Computed values

1. WMo2S6 (Cm), neutral Va_{Mo}, pure-element reservoirs, 36-atom supercell: HSE06+D3(BJ) (remark: doubtful: it includes the strain energy of another functional's geometry) E_form 8.1 eV
2. BaBi2O4 (R-3m), freestanding sheet, 2 layers thick: rVV10 electron affinity 2.4 eV
3. BaSrIn(110) slab (F-43m), 5.8 Å thick: HSE03 calculated electronic band gap 0.0 eV
4. InAl2P2As (Imm2): HSE06 hybrid DFT K_0 79 GPa
5. RuPdGa2(110) slab (P4/mmm), 10.8 Å thick: HSEsol calculated electronic band gap 0.0 eV
6. Na6OTe2 (P-3m1), neutral Cu interstitial, 27-atom cell: r2SCAN meta-GGA calculated largest energy gap near the Fermi level 1.445 eV, calculated E_gap (HOMO-LUMO) 0.000 eV
7. La4PdZn(101) slab (P4/mcc), 7.0 Å thick: r2SCAN meta-GGA (remark: doubtful: it includes the strain energy of another functional's geometry) γ_surf 0.7 J/m^2
8. CrPt6Ni (P4/mmm), neutral Cr vacancy, 32-atom cell, from the pure elements: DFT (PBEsol) (remark: doubtful: the cell isn't fully relaxed) E_form 1.7 eV
9. Zr6C5 (C2/m), B_{C} (site 1 of 3), 1 in every 15 substituted: HSE06 hybrid DFT DOS within ~0.4 eV of E_F 0.201 states/eV per atom
10. Pd2Au5Hg2 (C2/m): r2SCAN meta-GGA volume 18 Å³ per atom
11. MgTlO6I (P312), neutral Mg_{i}, pure-element reservoirs, 27-atom supercell: HSE06 hybrid DFT (remark: doubtful: it includes the strain energy of another functional's geometry) E_form -2.4 eV
12. Mg2CdZnO4 (P4/mmm), neutral Va_{Cd}, simulation box of 32 atoms: DFT-LDA (remark: doubtful: the moment doesn't fit the electron count, so bands are partly filled on this k-mesh) total magnetization of the cell 0.895 μ_B, maximum local spin moment 0.134 μ_B
13. Zr2Mo3Si4(010) slab (P21/c), 6.7 Å thick: r2SCAN meta-GGA γ_surf 2.4 J/m^2
14. In4P3As (Pmm2), Sn_{As}, 1 in every 4 substituted: r2SCAN meta-GGA lattice parameter a 4.222 Å, b 8.466 Å, cell length c 5.995 Å, mean distance between the dopant and its 4 nearest neighbours 2.735 Å, relative change in volume per atom 1.419 %
15. Mg5HfAg4 (P4/mmm), neutral Va_{Ag} (12-fold site), pure-element reservoirs, 40-atom supercell: SevenNet-l3i5 (machine-learned potential) E_form 0.8 eV
16. Mg4Sc3TiRh4Pt4 (P-42m): PET-OMAD-S (machine-learned potential) volume 16 Å³ per atom
17. Y2Pd4GaGe3 (C222), As_{Ge} (4-fold site), 1 in every 9 substituted: DFT (PBEsol) DOS within ~0.4 eV of E_F 0.513 states/eV per atom
18. Nb2TiVO8 (Imm2): HSE06 hybrid DFT calculated electronic band gap 0.0 eV
19. Sr2Ni3Pd3Sn (P1): optB86b-vdW (remark: doubtful: it includes the strain energy of another functional's geometry) formation energy -0.3 eV/atom
20. Ti4Ni7AgAl4 (P-43m): HSE06 hybrid DFT calculated electronic band gap 0.0 eV
21. Hf3TiBi4 (Pmmn): r2SCAN+D3(BJ) DOS within ~0.4 eV of E_F 0.724 states/eV per atom
22. MgCoGe (P4/nmm): AM05 DOS within ~0.4 eV of E_F 0.617 states/eV per atom
23. Ag4Zn(001) slab (C2/m), 9.0 Å thick: r2SCAN+SOC (remark: doubtful: it includes the strain energy of another functional's geometry) γ_surf 1.1 J/m^2
24. RuIr2NiAl4 (P4mm), (110) surface, 8.4 Å film: r2SCAN meta-GGA workfunction 4.9 eV
25. Sc5As4S(100) slab (I4/m), 8.5 Å thick: r2SCAN+SOC workfunction 3.8 eV
26. RbInBiH (R3m), neutral Va_{H}, simulation box of 32 atoms: r2SCAN meta-GGA (remark: doubtful: the moment doesn't fit the electron count, so bands are partly filled on this k-mesh) total magnetization of the cell 0.853 μ_B, maximum local spin moment 0.144 μ_B
27. SnGe5S6, freestanding sheet: WC (remark: doubtful: it includes the strain energy of another functional's geometry) ΔE_mix vs. isostructural 2D GeS and 2D SnS 4.738 meV/atom
28. Ir4Co5(110) slab (I4/mmm), 11.0 Å thick: DFT (PBEsol) γ_surf 3.2 J/m^2
29. HfIn2 (P4/mmm), Sn_{In}, 1 in every 16 substituted: r2SCAN meta-GGA substitution energy -0.3 eV
30. Au2AgCuIn2 (P-4m2), neutral H_{i}, pure-element reservoirs, 24-atom supercell: r2SCAN meta-GGA E_form 0.9 eV
31. Zr2VC (P63/mmc): HISS net magnetic moment μ 0.3 Bohr magnetons per atom
32. CaAu4Al8Si (P4mm), Ag substituting for Au (site 4 of 4), 1 in 8: AM05 (remark: doubtful) DOS within ~0.4 eV of E_F 0.275 states/eV per atom